According to MACE-MPA-0+D3(BJ) (machine-learned potential), ZnSn₃O₄ (Pmm2, orthorhombic) has a shear modulus (VRH average) of 16.89 GPa, a Hill-averaged Young's modulus of 44.64 GPa and a Poisson's ratio νH in the Hill approximation of 0.322.

At the EAM (force field) level, NiPdCo (P3m1, trigonal) shows a shear modulus (VRH average) of 55.82 GPa, a Hill-averaged Young's modulus of 150.0 GPa, an elastic tensor component C11 of 254.6 GPa, an elastic tensor component C12 of 122.7 GPa, an elastic tensor component C13 of 104.7 GPa and an elastic tensor component C33 of 268.9 GPa.